Simulation summary

formula	symmetry	system	functional	remark	result
Ir8Mg(110) surface	I4/mmm	film thickness 11.5 Å	r2SCAN+D3(BJ)	-	work function 5.44 eV
ordered Mg0.5Cd0.5S0.5Te0.125Se0.375	I4/mmm	-	PET-MAD-S 1.6 (machine-learned potential)	-	shear modulus (Hill average) 36.16 GPa; Young's modulus (Hill average) 92.37 GPa; highest zone-centre vibration of the computed cell 284.8 cm⁻¹; Poisson's ratio (Hill average) 0.277; longitudinal speed of sound in a polycrystal 4.816 km/s; transverse speed of sound in a polycrystal 2.674 km/s
Mo4WTaP6	P1	-	r²SCAN	-	lattice constant a 5.627 Å; lattice constant b 5.627 Å; lattice constant c 7.187 Å
purple plague (gold dialuminide)	Fm-3m	(311)-oriented surface, film thickness 5.4 Å	r2SCAN+SOC	-	work function 4.52 eV
Al2Au8Y	C2/m	zirconium at the yttrium position, 1 out of 4	N12	-	density of states within about 0.4 eV of the Fermi level 0.306 states/eV per atom
AlCu5P	P4/mmm	neutral copper vacancy defect (12-fold site), 28-atom supercell, elemental reference states	OFR2	doubtful: it includes the strain energy of another functional's geometry	formation energy 0.72 eV
In2Cu4MnTi	P4/mmm	molybdenum at the titanium position, 1 out of 4	GGA-PBEsol	-	density of states within about 0.4 eV of the Fermi level 0.447 states/eV per atom; spin polarisation near the Fermi level 2.03 %; net spin moment of the cell 16.54 μB; largest spin moment on one atom 3.693 μB
NiPt5Fe6(001) surface	Immm	film thickness 16.9 Å	EAM (force field)	-	surface energy 2.71 J/m2
ordered Cd0.75Zn0.25Se0.75Te0.25(010) surface	Cm	film thickness 6.4 Å	GGA-PBEsol	-	ionization energy 5.70 eV
Al5Mg7Sr	Cm	neutral magnesium vacancy defect (next to 5 Al, 5 Mg and 2 Sr), periodic cell with 26 atoms	optB86b-vdW	-	density of states within about 0.4 eV of the Fermi level 0.418 states/eV per atom
ordered GaAs0.5Sb0.5	Pmn21	-	r²SCAN	-	lattice constant a 4.174 Å; lattice constant b 8.354 Å; lattice constant c 5.887 Å
BaVS3	-	(110) film, about 11 Å thick, with Se for the outermost S	SOGGA	-	work function 3.49 eV